* BiCu3S3 in P212121: r²SCAN+rVV10, corrected for spin-orbit coupling formation energy per atom -0.26 eV per atom; vs experiment: formation enthalpy -209.9 kJ/mol (298 K, EMF)
* fluorite cadmium fluoride: LAK elastic stiffness constant C$_{33}$ 194 GPa, elastic stiffness constant C$_{44}$ 28.1 GPa, elastic stiffness constant C$_{66}$ 28.1 GPa; vs experiment: C44 22 GPa (fluorite, single crystal, 295 K)